First-principles data

When the (100) surface plane of NiYb2BaO5 (space group Immm, #71) (3.7 Å film) is calculated with r2SCAN (remark: doubtful: the cell isn't fully relaxed), the work function φ is 4.00 eV. When the (101) surface plane of Au4YLa (space group P4/mmm, #123) (10.4 Å film) is calculated with mTASK, the work function φ is 3.64 eV. When the (111) surface plane of In8Ag3Au (space group Pm-3m, #221) (7.6 Å film) is calculated with r2SCAN+SOC, the work function φ is 4.02 eV. We ran rev-vdW-DF2 on the (110) surface plane of PdIrLa2 (space group Fm-3m, #225) (10.1 Å film) and found that its work function φ is 2.91 eV. When a sheet of Hf2TaSe3Te3 (space group Cm) (2 layers) is calculated with TM, the work function φ is 4.72 eV. We ran r2SCAN+SOC on the (101) surface of SrCa4Mg (space group P4/mmm) (11.6 Å film) and found that its work function φ is 2.80 eV. We ran HSE06 on the (100) surface plane of Ga2Pd7Sc (space group I4/mmm, #139) (8.0 Å film) and found that its work function φ is 4.35 eV. We ran r2SCAN on a thin (101)-oriented layer of Al3Fe2Mn (about 8 Å thick ({310} on the underlying cubic axes)) (remark: doubtful) and found that its work function φ is 3.99 eV. We ran HSE06 on the (001) surface plane of SnZrMg (space group P4/nmm, #129) (7.8 Å film) and found that its work function φ is 4.25 eV. When the (100) surface plane of Cu4Pt2Co (space group Immm, #71) (5.3 Å film) is calculated with r2SCAN+rVV10, the work function φ is 4.68 eV. We ran PBEsol on the (001) surface plane of AuNbTi (space group P4/nmm, #129) (9.2 Å film) and found that its work function φ is 4.71 eV. We ran SCAN on the (100) surface plane of MoTaO4 (space group I41md, #109) (10.3 Å film) and found that its work function φ is 4.28 eV.